DFT results

| formula | case | method | remark | electronic reaction energy ΔEr [eV] | reaction free energy at 200 °C with each gas at 1 bar [eV] | reaction free energy at 300 °C with each gas at 1 bar [eV] | reaction free energy at 400 °C with each gas at 1 bar [eV] |
|---|---|---|---|---|---|---|---|
| reaction 3 MoO2Cl2(g) + 4 CO(g) → Mo(s) + 2 MoOCl3(g) + 4 CO2(g) | - | optB88-vdW//rev-vdW-DF2 | this method missed its lab check, putting depositions too far uphill | -2.02 | -0.92 | -0.75 | -0.58 |
| reaction Ru(CH3)Cp(CO)2(g) + 8 O2(g) → Ru(s) + 6 CO2(g) + 2 CO(g) + 4 H2O(g) | - | r²SCAN+rVV10//rev-vdW-DF2 | this method missed its lab check, putting depositions too far uphill | -31.46 | -33.15 | -33.52 | -33.90 |
| reaction Ir(acac)(CO)2(g) + 3/2 O2(g) → Ir(s) + 7 CO(g) + 7/2 H2(g) | acac: acetylacetonate | rev-vdW-DF2 | this method missed its lab check, putting depositions too far uphill | 2.25 | -4.27 | -5.41 | -6.54 |
| reaction Rh(acac)(CO)2(g) → Rh(s) + 3/2 C2H2(g) + 4 CO(g) + 2 H2(g) | acac: acetylacetonate | RPBE//rev-vdW-DF2 | this method missed its lab check, putting depositions too far uphill | 7.28 | 1.98 | 1.04 | 0.11 |
| the reaction Mo(PF3)6(g) + 2 SiH3N(CH3)2(g) → MoSi2(s) + 2 HN(CH3)2(g) + 6 PF3(g) + 2 H2(g) | - | RPBE//rev-vdW-DF2 | this method missed its lab check, putting depositions too far uphill | 0.57 | -4.73 | -5.75 | -6.76 |
| the reaction Ni(PF3)4(g) + 2 SiH3N(CH3)2(g) → NiSi2(s) + 4 PF3(g) + 2 CH3NCH2(g) + 4 H2(g) | - | optB88-vdW//rev-vdW-DF2 | this method missed its lab check, putting depositions too far uphill | 3.72 | -1.52 | -2.46 | -3.40 |
| reaction 3 Mo(CO)6(g) + 1/2 Si2H6(g) → Mo3Si(s) + 18 CO(g) + 3/2 H2(g) | - | rev-vdW-DF2 | this method missed its lab check, putting depositions too far uphill | 13.74 | 1.99 | -0.24 | -2.44 |
| reaction 1/2 Co2(CO)8(g) + Si2H6(g) → CoSi2(s) + 4 CO(g) + 3 H2(g) | - | rev-vdW-DF2 | this method missed its lab check, putting depositions too far uphill | 1.32 | -2.31 | -3.00 | -3.68 |
| reaction Rh(C2H4)2Cp(g) + Al(N(CH3)2)3(g) → RhAl(s) + CpH(g) + 2 CH3NCH2(g) + 2 C2H4(g) + HCN(g) + H2(g) + CH4(g) | - | r²SCAN+rVV10//rev-vdW-DF2 | this method missed its lab check, putting depositions too far uphill | 3.01 | -1.97 | -2.87 | -3.77 |